{"compound": "hydrogen-occupied oxygen vacancy (one H) in a-In-Ga-Mg-O, metal atomic ratio In:Ga:Mg = 1:1:1", "system": "In–H–Mg bridge in charge state -1, In–H 1.76 Å, H–Mg 2.12 Å, min. H···O separation 2.82 Å", "method": "r²SCAN", "remark": "a learned potential made the glass; this method's wavenumbers just missed their lab check", "largest harmonic wavenumber of the hydrogen vibrations [cm⁻¹]": 1665, "Bader charge on H [e]": -0.49}
{"compound": "H_i in a-In-Hf-O (In:Hf = 5:1)", "system": "defect charge -1, H bridging two In at 1.81 and 1.82 Å, H to nearest O 2.37 Å", "method": "r²SCAN", "remark": "a learned potential made the glass; this method's wavenumbers just missed their lab check", "largest harmonic wavenumber of the hydrogen vibrations [cm⁻¹]": 1934, "Bader charge on H [e]": -0.45}